Calculated properties

[DFT-r2SCAN] Ge2 Y1 Zr1 (P2₁/m): net magnetization = 0.00 Bohr magnetons per atom
[the study of doping limits (r2SCAN+rVV10, against HSE06's band edges)] As4 Si1 Sn1 Zn2 (I4̄2m): p-type dopability limit above the valence band edge = -0.30 eV, n-type doping limit below the CBM = -0.27 eV
[r2SCAN+U] MgCoO3 (P-1): ΔH_f = -1.76 eV atom⁻¹
[DFT-r2SCAN] C2 N7 Ta9 (R3̄m): shear modulus of elasticity = 248 GPa, Young modulus = 602 GPa